hydroxylated monoclinic HfO2 (-111) facet with 2.3 terminal OH and 2.3 μ-OH groups per nm², surface O atom (bonded to 3 Hf, and to Zr of the adsorbate; 1.2 Å below the adsorbate-free surface's top heavy atom) beside reacted ZrCl4 (split into Cl3Zr (on Hf and O) and Cl (on Hf)), surface concentration Γ = 0.76 nm⁻²
functional: r2SCAN ΔSCF on r2SCAN+rVV10 geometries
remark: its lab check passed, but had no case like this; other products may be lower
BE(O 1s) relative to E_vac of the surface prior to adsorption (single-line experimental calibration): 534.97 eV
E_B(O 1s) − E_B(substrate O 1s): -0.23 eV
ΔBE_initial(O 1s) vs. substrate peak: -0.12 eV
final-state component of the O 1s CLS (referenced to the substrate line): -0.11 eV

(0001)-oriented α-Al2O3 with its surface hydroxylated to 15.3 bridging OH per nm², surface O atom (bonded to 2 Al, and to Hf of the adsorbate; level with the adsorbate-free surface's top heavy atom) beside the adsorbed product of the step O-H* + Hf(OMe)4 → O-Hf(OMe)3* + MeOH, surface concentration Γ = 0.73 nm⁻²
functional: r2SCAN ΔSCF on r2SCAN+rVV10 geometries
remark: its lab check passed, but had no case like this; the product may have lower forms
BE(O 1s) relative to E_vac of the surface prior to adsorption (single-line experimental calibration): 533.61 eV
E_B(O 1s) − E_B(substrate O 1s): -0.63 eV
ΔBE_initial(O 1s) vs. substrate peak: -0.60 eV
final-state component of the O 1s CLS (referenced to the substrate line): -0.03 eV

Ir(111), with a quarter layer of O in fcc hollows (2×2), O atom (bonded to S, and to Ir of the surface; one of 2 alike) of intact adsorbed SO2, coverage 0.98 per nm²
functional: RPBE ΔSCF on r2SCAN+rVV10 geometries
remark: a bond of the surface opens
O 1s binding energy (referenced to the Fermi level, calibrated to one measured line): 530.47 eV

hydroxylated hexagonal La2O3(0001), with 10.0 OH per nm², O atom (in CH3O3S; bonded to S; accepting an H bond from O) of the adsorbed product of the step OH* + MeSO3H → O3SMe* + H2O, coverage 0.83 per nm²
functional: PBEsol ΔSCF on r2SCAN+rVV10 geometries
remark: its lab check passed, but had no case like this; one of several forms of this termination; the surface is metastable, as it has a lower form; the product may have lower forms; a little less sure, as it converged slowly
BE(O 1s) relative to E_vac of the surface prior to adsorption (single-line experimental calibration): 536.11 eV

(101) face of alpha-cristobalite SiO2 carrying 4.9 hydroxyls per square nanometre as single silanols, O atom (bonded to C and Ta; one of 5 alike) of intact adsorbed Ta(OEt)5, surface concentration Γ = 0.61 nm⁻²
functional: PBEsol ΔSCF on r2SCAN+rVV10 geometries
remark: its lab check passed, but had no case like this
BE(O 1s) relative to E_vac of the surface prior to adsorption (single-line experimental calibration): 536.60 eV
E_B(O 1s) − E_B(substrate O 1s): -1.35 eV

bare Rh(111) slab, O atom (bonded to N) of intact adsorbed N2O, surface concentration Γ = 1.01 nm⁻²
functional: RPBE ΔSCF on r2SCAN+rVV10 geometries
remark: at best metastable, as a reacted form is lower
O 1s binding energy (referenced to the Fermi level, calibrated to one measured line): 530.64 eV

bare Cu(111) slab, O atom (bonded to H and C) of intact adsorbed CF3COOH, surface concentration Γ = 1.14 nm⁻²
functional: r2SCAN ΔSCF on r2SCAN+rVV10 geometries
remark: its lab check passed, but had no case like this
O 1s binding energy (referenced to the Fermi level, calibrated to one measured line): 533.68 eV

orthorhombic Hf0.5Zr0.5O2 film between (001)-oriented tungsten electrodes, with 6.0 extra oxygen atoms per square nanometer, O atom (bonded to 2 Zr at 2.10 to 2.33 Å and 2 Hf at 2.15 to 2.20 Å; 4.1 Å into the orthorhombic Hf0.5Zr0.5O2 from the electrode's outer plane that the polarization points towards) in a stack
functional: r2SCAN ΔSCF
remark: atoms' shifts narrowly missed their lab check; one small model of the interface; the stack has a lower, rebuilt form; the oxide's binding energies are probably too high
O 1s binding energy relative to the Fermi level, calibrated to one measured line: 531.05 eV

clean RuAl(110) surface, O atom (bonded to Al and 2 Ru of the surface) of reacted N2O (split into N2 (on Ru) and O (on Al and Ru)), surface concentration Γ = 1.00 nm⁻²
functional: r2SCAN ΔSCF on r2SCAN+rVV10 geometries
remark: its lab check passed, but had no case like this; other products may be lower
O 1s binding energy (referenced to the Fermi level, calibrated to one measured line): 529.84 eV

hydroxyl-terminated wurtzite ZnO(0001) with bridging OH at a surface density of 5.6 nm⁻², surface O atom (bonded to H and Zn, and to Zr of the adsorbate; donating an H bond to O; 0.6 Å above the adsorbate-free surface's top heavy atom) beside the adsorbed product of the step O-H* + ZrCl4 → O-ZrCl3* + HCl, surface concentration Γ = 0.92 nm⁻²
functional: r2SCAN ΔSCF on r2SCAN+rVV10 geometries
remark: its lab check passed, but had no case like this; the slab has an unscreened polarization field; the slab's own field lowers the top's lines by roughly 0.2 eV against the substrate's; the product may have lower forms
BE(O 1s) relative to E_vac of the surface prior to adsorption (single-line experimental calibration): 534.15 eV
E_B(O 1s) − E_B(substrate O 1s): 0.88 eV
ΔBE_initial(O 1s) vs. substrate peak: 0.07 eV

amorphous InGaZnO4 with 6.9 OH per nm², surface O atom (bonded to 2 Ga and In, and to Zn of the adsorbate; 2.4 Å below the adsorbate-free surface's top heavy atom) beside intact adsorbed ZnCl2, coverage 0.86 per nm²
functional: HSE06 ΔSCF on r2SCAN+rVV10 geometries
remark: its lab check passed, but had no case like this; one small patch, and a learned potential made the glass; the surface is metastable, as it has a lower form; a bond of the surface opens
BE(O 1s) relative to E_vac of the surface prior to adsorption (single-line experimental calibration): 536.03 eV
E_B(O 1s) − E_B(substrate O 1s): 1.49 eV

TiO2(001) (anatase, hydroxylated, terminal OH at 4.7 nm⁻²), surface O atom (bonded to Ti, and to Hf of the adsorbate; accepting an H bond from O; 0.1 Å above the adsorbate-free surface's top heavy atom) beside reacted Hf(NMe2)4 (turned into C8H25HfN4 (with H from the slab, on O and Ti)), surface concentration Γ = 0.78 nm⁻²
functional: PBEsol ΔSCF on r2SCAN+rVV10 geometries
remark: its lab check passed, but had no case like this; the real surface's full reconstruction is left out; other products may be lower
BE(O 1s) relative to E_vac of the surface prior to adsorption (single-line experimental calibration): 535.58 eV
E_B(O 1s) − E_B(substrate O 1s): -0.11 eV

chlorine-passivated Si(100)-2×1 surface with a single Cl on every dimer atom, O atom (bonded to 2 Si of the surface) of reacted H2O2 (split into H2O (with no bond to the surface) and O (on Si)), surface concentration Γ = 0.85 nm⁻²
functional: HSE06 ΔSCF on r2SCAN+rVV10 geometries
remark: other products may be lower
BE(O 1s) relative to E_vac of the surface prior to adsorption (single-line experimental calibration): 536.97 eV

MgO(111) after surface hydroxylation, with 13.1 OH/nm² in bridging positions, surface O atom (bonded to 6 Mg; 2.3 Å below the surface's top heavy atom; one of 12 alike)
functional: PBEsol ΔSCF on r2SCAN+rVV10 geometries
O 1s binding energy (referenced to the vacuum level, calibrated to one measured line): 532.36 eV

amorphous HfO2 between TaN(001) electrodes with 4.8 more O per nm², O atom (bonded to 3 Hf at 2.09 to 2.15 Å; 4.3 Å into the amorphous HfO2 from the electrode's outer plane) in a stack
functional: PBEsol ΔSCF on r2SCAN geometries
remark: atoms' shifts narrowly missed their lab check; one small model of the interface; the stack has a lower, rebuilt form; the oxide's binding energies are probably too high
O 1s binding energy relative to the Fermi level, calibrated to one measured line: 530.86 eV

ZrO2(-111) (monoclinic, hydroxylated, 2.3 terminal OH + 2.3 bridging OH + 2.3 H2O per nm²), surface O atom (bonded to H and Zr; accepting 2 H bonds from O; 0.3 Å below the surface's top heavy atom; one of 3 alike)
functional: r2SCAN ΔSCF on r2SCAN+rVV10 geometries
remark: its lab check passed, but had no case like this
O 1s binding energy (referenced to the vacuum level, calibrated to one measured line): 535.85 eV
E_B(O 1s) − E_B(substrate O 1s): 1.34 eV
ΔBE_initial(O 1s) vs. substrate peak: 0.08 eV
final-state component of the O 1s CLS (referenced to the substrate line): 1.26 eV

(2×2)-O_hcp/Ru(0001) at θ_O = 0.25, O atom (bonded to C, and to Ru of the surface) of intact adsorbed MeCHO, surface concentration Γ = 0.99 nm⁻²
functional: r2SCAN ΔSCF on r2SCAN+rVV10 geometries
O 1s binding energy (referenced to the Fermi level, calibrated to one measured line): 532.08 eV

distorted form of the adsorbate-free c-TaN(100) surface, O atom (in C3H5O2; bonded to C, and to Ta of the surface; one of 2 alike) of reacted EtCOOH (split into C3H5O2 (on Ta) and H (on Ta)), surface concentration Γ = 0.65 nm⁻²
functional: RPBE ΔSCF on r2SCAN+rVV10 geometries
remark: its lab check passed, but had no case like this; the thin slab distorts; the surface is metastable, as it has a lower form; the slab is probably too thin, so it may be 0.4 eV off; other products may be lower
O 1s binding energy (referenced to the Fermi level, calibrated to one measured line): 532.38 eV